DFT results

With DFT-HSE06, we obtain for C on O's site next to Hf on Si's site in alpha-quartz SiO2 in P3221 (remark: C_O–Hf_Si(-2) has rearranged away from the named sites) an E_bind for n-type limit, EF = Ec (positive if bound) of 1.28 eV.